First-principles data

Crystal  System  Method  Remark  Hf 4f BE shift vs. the same atom without the defect [eV]
all-amorphous HfO₂-on-InGaZn₄O₇ stack  Hf atom (bonded to 5 O at 2.03 to 2.46 Å and 1 N at 2.08 Å; bonded to the added N; 0.3 Å into the amorphous HfO2 from the interface) at an O vacancy with added N (charge -1; 0.9 Å into the amorphous InGaZn4O7 from the interface) in a stack  HSE06 ΔSCF  atoms' shifts narrowly missed their lab check; one small model of the interface; the frozen core made Hf's shifts 21% too large in test molecules  -0.49